First-principles data

HSE06-D3(BJ)//r2SCAN+rVV10 predicts that the reaction H* → H(g) (desorption of a radical) at a surface Si atom on H-covered (0001) surface of 4H-SiC (0.98 nm² slab cell) (remark: not checked against measurements) has a desorption energy of 3.95 eV.
r2SCAN+rVV10 gives the reaction C2H5* → C2H5(g) (desorption of a radical) at a surface As atom on otherwise clean GaAs(001)-c(4×4)β (a neighbouring As bears nothing, the dimer is the middle one of its block, 1.28 nm² cell) (remark: not checked against measurements) a desorption energy of 1.17 eV.